DFT results

PBE+D3(BJ) predicts that Bi5SbSeTe8 (P1, no. 1) has a lattice constant a of 4.342 Å, a lattice constant b of 10.35 Å and a lattice constant c of 11.47 Å.
DFT (LDA) gives Nb at the Ti position (Nb_Ti) in BaTiO3 (barium metatitanate) (Pm-3m, no. 221) (1/8 substitution) a lattice constant a of 3.954 Å, a mean distance from the doped site to its 6 nearest neighbours of 1.980 Å and a change in volume per atom of 1.111 %.
DFT-PBE predicts that Co substituting for Ni (10-fold site) in PtNi3Ge2Si2 (Amm2) (1 in 12) has a lattice constant a of 3.392 Å, a lattice constant b of 6.436 Å, a lattice constant c of 9.767 Å, a mean distance from the doped site to its 10 nearest neighbours of 2.601 Å and a change in volume per atom of -0.322 %.
DFT-PBEsol gives Ta substituting for Hf in ZrHfO4 (P-4m2) (1 in 4) a lattice constant a of 3.577 Å, a lattice constant c of 5.110 Å, a mean distance from the doped site to its 4 nearest neighbours of 1.978 Å and a change in volume per atom of -0.433 %.
PBE+D3(BJ) gives Sb at the S position (Sb_S) (site 3 of 5) in HfSn4S10 (P-3m1, no. 164) (Sb doping level: 3.33%) a lattice constant a of 3.659 Å, a lattice constant c of 29.17 Å, a mean distance from the doped site to its 3 nearest neighbours of 2.922 Å and a change in volume per atom of 1.005 %.
DFT-PBE gives W2MoN3 (Cm) a lattice constant a of 7.605 Å, a lattice constant b of 2.872 Å, a lattice constant c of 5.755 Å, a density of 13.59 g/cm³, a mean distance to the nearest neighbour of 2.166 Å and a β of the conventional cell of 100.6 °.
DFT-PBE gives Mn substituting for Mo in Mo (Im-3m) (1 in 32) a lattice constant a of 3.157 Å, a mean distance from the doped site to its 8 nearest neighbours of 2.736 Å and a change in volume per atom of -0.591 %.
DFT-r2SCAN predicts that Cu substituting for Ni in MnNiTi2O6 (R3) (1 in 4) has a lattice constant a of 5.083 Å, a lattice constant c of 13.85 Å, a mean distance from the doped site to its 6 nearest neighbours of 2.133 Å and a change in volume per atom of -0.067 %.
DFT-PBEsol gives Ga2NAs (P-4m2, no. 115) a lattice constant a of 3.596 Å and a lattice constant c of 5.074 Å.
DFT-PBEsol gives Ni substituting for Rh in O3-NaRhO2 (R-3m) (under +0.75% of biaxial strain in the (0001) plane, 1 in 7) a lattice constant a of 3.145 Å, a lattice constant c of 15.11 Å, a mean distance from the doped site to its 6 nearest neighbours of 2.090 Å and a change in volume per atom of -0.107 %.
DFT-PBE predicts that Sn at the Ga position (Sn_Ga) (site 4 of 5) in Ga5AlAsSb5 (Cm, no. 8) (Sn doping level: 10%) has a lattice constant a of 16.16 Å, a lattice constant b of 4.405 Å, a lattice constant c of 10.40 Å, a mean distance from the doped site to its 4 nearest neighbours of 2.826 Å and a change in volume per atom of 2.419 %.
PBE+D3(BJ) predicts that TaTe2 (tantalum(IV) telluride) (P6_3mc, no. 186) has a lattice constant a of 3.639 Å, a lattice constant c of 26.52 Å, a density of 9.526 g/cm³, a mean distance to the nearest neighbour of 2.785 Å and a mean spacing of the layers of 6.631 Å. Experiment gives TaTe2 (monoclinic, C2/m) a density of 9.16 g/cm³.